Compound, System, Functional, Remark, Result
(10-14) twin boundary in WC-type WC, -, DFT (r2SCAN), not checked against measurements, grain boundary energy (γgb) 3.278 J/m²; V_exc per unit area 0.12 Å
O-site N with added H close to the a-Al2O3/a-InGaZnO4 interface, "2.5 Å deep in a-InGaZnO4, measured from interface 1", HISS, one site in one model; a nearby site is lower; a lower state of another sort isn't counted; includes a wider rearrangement of the stack; the passivant doesn't stay bonded at the defect; its depth differs with its charge; not checked against measurements, "dissociation energy for release of a free H atom, defect charge q = +2 in both initial and final states 3.34 eV"
gas-phase dissociation SiMeBr3⁺ → SiMeBr2 + Br⁺, -, ωB97M-V//ωB97X-D3(BJ), not checked against measurements, reaction energy for dissociation at 0 K 5.64 eV
4H-SiC, Mo_i, hybrid DFT (HSE06), a lower state may be missing; this method missed its lab check on levels, photoluminescence linewidth at 300 K for recombination of a valence-band hole with the defect in charge state 0 0.45 eV
gas-phase dissociative electron attachment e⁻ + 2-C5F8 → CF3CFCCCF3 + F⁻, parent molecule: octafluoro-2-pentyne, ωB97M-V//ωB97X-D3(BJ), not checked against measurements, thermodynamic energy threshold E_thr at 0 K 1.09 eV
gas-phase dissociation MgH(vinyl) → MgH + C2H3, -, B2GP-PLYP-D3(BJ)//ωB97X-D3(BJ), not checked against measurements, BDE at 0 K 3.05 eV
gas-phase reaction Co(MeCp)2 + NH3 → Co(MeCp)(NH2) + MeCpH, -, r²SCAN-D4//PBE0-D3(BJ), not checked against measurements; a ground state's spin is unsure, ΔH_298K for the reaction 162.2 kJ mol⁻¹
gas-phase reaction HfF2Cl2 → HfFCl2 + F, -, PBE0-D3(BJ), -, Hf-F bond length to the leaving ligand in the reactant 1.876 Å; Σ(Wiberg-Mayer bond orders) to the leaving ligand 0.88; reciprocal of the compliance constant of the bond that breaks 447 N/m; net charge on the dissociating ligand in the undissociated reactant from Bader analysis -0.69 e; electronic dissociation energy to frozen fragments 675 kJ mol⁻¹
SF4 adsorbed on the amorphous SiO2 surface carrying 4.1 OH per square nanometre, molecularly adsorbed at 0.69 per nm², r²SCAN+rVV10, "one small patch, and a learned potential made the glass; the surface is metastable, as it has a lower form", "total Bader charge summed over the adsorbate atoms, net of nuclear charge -0.02 e; adsorbate-induced shift of the vacuum level 0.07 eV"
"HfO2 in the tetragonal P42/nmc structure with Sr replacing 3.12% of the cations, charge-balanced by vacancies on 1.56% of the O sites", "stress-free, Hf31SrO63 SQS supercell, one configuration", r²SCAN+rVV10, "not checked against measurements; the tetragonal cell is distorted, and is tetragonal only on average; the atoms moved further after the cell was relaxed, which leaves some stress", average ion-clamped dielectric constant ε∞ 4.68
amorphous InGaZnO4 generated with a cooling rate of 270 K/ps, "O atom (bonded to 2 Ga and 1 Zn; to 1 In, 2 Ga and 1 Zn without the defect; 2.97 Å from the defect) at interstitial H (charge +1; as a hydroxyl; nearest metals Zn at 2.3 Å, In at 2.6 Å, Ga at 2.6 Å, Zn at 2.7 Å and In at 3.0 Å)", LAK on r²SCAN geometries, such values missed their lab check; a learned potential made the glass, electric quadrupole coupling constant C_Q of the O-17 nucleus 3.44 MHz
bare Ru(0001), "RuO4 adsorbed on a full inhibitor layer of thiophene (bound by thiophene → C4H4S*; 2.5 per nm²), less one molecule per cell,, 1.57 nm² cell", optB88-vdW//r²SCAN+rVV10, not checked against measurements, "adsorption energy for molecular (undissociated) adsorption, negative if favorable -3.40 eV"